Calculations on PbInBr₃ (space group No. 161) with r²SCAN yield a mean electron effective mass of 0.93 m_e.

With the Bethe-Salpeter equation (on r²SCAN's bands), we obtain for Cs₃KHBr₅ (space group No. 189) a binding energy of the lowest singlet exciton by the Bethe-Salpeter equation of 0.913 eV, a height of the first bright exciton above the lowest singlet of 0.000 meV, a separation of the lowest singlet from the first that isn't dark of 0.000 meV, a total oscillator strength of the first bright exciton of 3.82 per nm³, a best-polarised oscillator strength of the first bright exciton of 11.5 per nm³ and a height of the lowest singlet exciton above the lowest triplet of 885.6 meV.

With r²SCAN, we obtain for Li₂BaSnS₄ (space group No. 121) a formation energy of -1.46 eV/atom.

Calculations on NbOCl₂ (space group No. 5) with r²SCAN+D4 yield a density of 3.63 g/cm³ and an energy above competing phases of -38 meV/atom.

With HSE, we obtain for Zn(N₃)₂ (space group No. 122) a calculated least direct gap of 5.18 eV.

Calculations on NaNbS₂ (space group No. 160) with r²SCAN+rVV10, averaged at 300 K yield a mean hole mass of 0.66 mₑ.

With phonons alone in r²SCAN, at 300 K, we obtain for HoAl2 (space group Fd-3m) a mean free path of electrons at 300 K in r2SCAN of 6.3 nm.

With phonons alone in r²SCAN, at 300 K, we obtain for NaPdH₂ (space group No. 123) a mean free path of electrons at 300 K in r2SCAN of 43.3 nm.